According to PBE, a sheet of GaS (+2.4% biaxial strain in its plane) has an electron affinity χ of 4.47 eV. At the PBE level, a sheet of Bi2Sb2Te3Se3 (-1.6% biaxial strain in its plane) shows an electron affinity χ of 4.68 eV. At the r²SCAN level, an isolated sheet of H2MnO2 (both in-plane lattice constants changed by +1%) shows an electron affinity χ of 1.26 eV. According to HSEsol, an isolated sheet of copper difluoride has an electron affinity χ of 5.25 eV. According to MS2, an isolated sheet of plumbous oxide has an electron affinity χ of 1.98 eV. According to PBE, an isolated sheet of BiSbSeTe2 (both in-plane lattice constants changed by +4%) (remark: doubtful) has an electron affinity χ of 5.13 eV. At the r²SCAN level, an isolated sheet of Hf2S3Se shows an electron affinity χ of 5.02 eV. According to PBE, a sheet of GeSb2SeTe3 (remark: doubtful) has an electron affinity χ of 5.16 eV. According to LDA, an isolated sheet of arsenic (uniaxially strained in-plane by +2%, normal to a shortest lattice vector) has an electron affinity χ of 4.10 eV. At the PBEsol level, an isolated sheet of gallium monoselenide shows an electron affinity χ of 3.74 eV. According to r²SCAN, an isolated sheet of ScTeCl has an electron affinity χ of 4.92 eV. At the PBE level, an isolated sheet of PbFI shows an electron affinity χ of 4.26 eV. According to HSE06, an isolated sheet of HfTiSiGeTe8 (remark: doubtful) has an electron affinity χ of 3.92 eV. At the HSE06@PBE level, an isolated sheet of germanium(II) sulfide (uniaxially strained by +1.5% along a shortest lattice vector, transverse dimensions unchanged) shows an electron affinity χ of 3.05 eV. According to LDA, an isolated sheet of SnBiInTe4 (both in-plane lattice constants changed by +0.75%) (remark: doubtful) has an electron affinity χ of 4.75 eV. At the TPSS level, a sheet of BiSbTe3 (+1.5% uniaxial strain in its plane, at right angles to a shortest lattice vector, other dimensions held) shows an electron affinity χ of 4.40 eV. At the PBEsol level, an isolated sheet of Hf2ZrTi2S10 (uniaxially strained in-plane by -1%, normal to a shortest lattice vector) shows an electron affinity χ of 5.57 eV. According to LDA, an isolated sheet of HSnPSe3 has an electron affinity χ of 4.15 eV. At the rSCAN level, an isolated sheet of AgBiPCl (both in-plane lattice constants changed by +1%) (remark: doubtful) shows an electron affinity χ of 3.44 eV. At the rSCAN level, a sheet of HfSSe (+0.75% biaxial strain in its plane) (remark: doubtful) shows an electron affinity χ of 4.93 eV. According to PBEsol, an isolated sheet of InGaSSe (both in-plane lattice constants changed by -1.5%) (remark: doubtful) has an electron affinity χ of 4.20 eV. At the PBE level, a sheet of W2Se3S shows an electron affinity χ of 3.62 eV. At the PBEsol level, an isolated sheet of thallium thiogallate (both in-plane lattice constants changed by +2%) (remark: doubtful) shows an electron affinity χ of 5.55 eV. According to vdW-DF-cx, a sheet of Mo2S3Se (+0.5% biaxial strain in its plane) (remark: doubtful) has an electron affinity χ of 4.41 eV. At the LAK level, an isolated sheet of SnGeSSe (both in-plane lattice constants changed by +1%) (remark: doubtful) shows an electron affinity χ of 3.36 eV. At the HSE06@PBE level, an isolated sheet of molybdenum(IV) selenide (+2.4% in-plane uniaxial strain perpendicular to the shortest lattice vector, other dimensions fixed) shows an electron affinity χ of 3.69 eV. According to PBEsol, a sheet of HfSn3Se6S2 (-1.5% biaxial strain in its plane) has an electron affinity χ of 5.71 eV. At the r²SCAN level, an isolated sheet of SnGeS2Se2 (remark: doubtful) shows an electron affinity χ of 5.75 eV. According to r²SCAN, an isolated sheet of tungsten(IV) telluride (both in-plane lattice constants changed by +1%) has an electron affinity χ of 3.89 eV. According to LDA, a sheet of Ga3Te2Se (+1.5% biaxial strain in its plane) (remark: doubtful) has an electron affinity χ of 3.93 eV. At the PBE level, an isolated sheet of Sb2Se2Te (both in-plane lattice constants changed by +3%) shows an electron affinity χ of 5.15 eV. At the PBEsol level, an isolated sheet of Sc2As2SeS3Te2 (remark: doubtful) shows an electron affinity χ of 4.93 eV.